## RhSi [P213], at stoichiometry
RPBE + transition-state theory with r2SCAN vibrations results
remark: the same calculation in r2SCAN missed its lab check on diffusion in compounds; a lower path may exist
Arrhenius activation energy at 300 °C of the net-transport (not tracer) diffusivity of Rh: 3.06 eV
log10 of the net-transport (not tracer) diffusivity of Rh in cm²/s at 100 °C: -41.3
log10 of the net-transport (not tracer) diffusivity of Rh in cm²/s at 300 °C: -26.9
log10 of the net-transport (not tracer) diffusivity of Rh in cm²/s at 400 °C: -22.9